Calculated properties

According to r2SCAN+rVV10, the reaction HBr(g) → HBr(surface, split or whole) on initially bare monoclinic ZrO2(-111), after adsorbing 10.5 HBr per nm² (1.33 nm² cell) (remark: not checked against measurements; a rebuilt layer, which a real surface needn't reach) has a coverage-averaged reaction energy, 0 → this coverage of -0.98 eV and an average reaction energy from 6.8 per nm² to this coverage of -0.10 eV.

At the (RPA+rSE)@PBEsol//r2SCAN+rVV10 level, the reaction HCl(g) → HCl(surface, split or whole) on otherwise bare amorphous Al2O3 slab carrying 9.9 adsorbed HCl per nm² (1.11 nm² cell) (remark: not checked against measurements; a rebuilt layer, which a real surface needn't reach; one patch of a glass that a learned potential made) shows a coverage-averaged reaction energy, 0 → this coverage of -0.98 eV.